According to DFT-r2SCAN, the (20-1) facet of Ni3Ge4 (#12) (spin-restricted) has a surface energy σ of 1.22 J m-2.
According to DFT-r2SCAN, Ba3AlN3 (P63/m) has a magnetic moment per atom of 0.00 Bohr magnetons per atom.
At the DFT-r2SCAN level, In2GeS (#122) shows a formation energy from the elements of -0.35 eV per atom.
At the HSE06 with spin-orbit coupling where it matters, over all directions level, double perovskite Sr2CaWO6 (#14) shows a me* of 1.17 m_e.